Calculated properties

TbFeC2 (space group Amm2) was studied in r²SCAN, where its modulus of elasticity in shear equals 95.8 GPa, its Young's modulus (Y) equals 238 GPa, its Poisson's ratio ν equals 0.24, its D_calc equals 7.92 g/cm^3, its bulk modulus of elasticity equals 149 GPa and its universal anisotropy factor A_U equals 0.40.
Ca2MnTa2O8 (space group C2/c) was studied in r²SCAN+U, where its modulus of elasticity in shear equals 43.9 GPa, its Young's modulus (Y) equals 117 GPa, its Poisson's ratio ν equals 0.33, its D_calc equals 6.33 g/cm^3, its bulk modulus of elasticity equals 113 GPa and its universal anisotropy factor A_U equals 0.97.
LaNb2Ir2 (space group I4/mmm) was studied in r²SCAN, where its modulus of elasticity in shear equals 53.4 GPa, its Young's modulus (Y) equals 144 GPa, its Poisson's ratio ν equals 0.34, its D_calc equals 11.1 g/cm^3, its bulk modulus of elasticity equals 152 GPa and its universal anisotropy factor A_U equals 0.16.
Within r²SCAN, V2RhC (space group R3m) is found to have a modulus of elasticity in shear of 95.3 GPa, a Young's modulus (Y) of 254 GPa, a Poisson's ratio ν of 0.33, a D_calc of 7.92 g/cm^3, a bulk modulus of elasticity of 255 GPa and a universal anisotropy factor A_U of 0.42.
BaLaMnTe4 (space group P21/m) was studied in r²SCAN+rVV10, where its modulus of elasticity in shear equals 18.7 GPa, its Young's modulus (Y) equals 47.7 GPa, its Poisson's ratio ν equals 0.28, its D_calc equals 5.88 g/cm^3, its bulk modulus of elasticity equals 35.2 GPa and its universal anisotropy factor A_U equals 0.54.
Within r²SCAN+rVV10, Ba2BiAlS5 (space group Cmc21) is found to have a modulus of elasticity in shear of 23.8 GPa, a Young's modulus (Y) of 61.2 GPa, a Poisson's ratio ν of 0.28, a D_calc of 4.67 g/cm^3, a bulk modulus of elasticity of 46.8 GPa and a universal anisotropy factor A_U of 0.72.
ScCuGe (space group P-62m) was studied in r²SCAN, where its modulus of elasticity in shear equals 75.3 GPa, its Young's modulus (Y) equals 185 GPa, its Poisson's ratio ν equals 0.23, its D_calc equals 6.23 g/cm^3, its bulk modulus of elasticity equals 114 GPa and its universal anisotropy factor A_U equals 0.14.
Within r²SCAN, CaY2Pt3 (space group P4/mmm) is found to have a modulus of elasticity in shear of 38.9 GPa, a Young's modulus (Y) of 103 GPa, a Poisson's ratio ν of 0.32, a D_calc of 10.5 g/cm^3, a bulk modulus of elasticity of 95.0 GPa and a universal anisotropy factor A_U of 0.02.